Simulation summary

GFN1-xTB (tight binding) gives Sn7Ge in P-43m (-0.75% biaxial strain in the (110) plane) an E_strained − E_unstrained of 1.029 meV/atom and a mean in-plane normal stress in the tension-positive convention of -0.655 GPa.
GLLB-SC predicts that ordered PbZr0.5Ti0.5O3 in Amm2, orthorhombic has a computed bandgap of 4.0 eV.
SevenNet-0 (machine-learned potential) gives MgNi4PbSi2 in P-6m2 (remark: doubtful: it relaxed to a cell whose proportions differ from the given one's by over 8%; without LO-TO splitting) a highest optical phonon frequency at Γ of 372 cm^-1.
r2SCAN meta-GGA predicts that TiGeSi in F222, orthorhombic (under uniaxial strain of +3% in the [100] direction) has a mean density of states in a window of roughly ±0.2 eV centred on EF of 0.317 states/eV per atom.